First-principles data

crystal	space group	theory	frequency of the lowest Γ-point optical mode (negative values denote imaginary frequencies) [cm-1]
TiGe	P-6m2	HISS	-53.29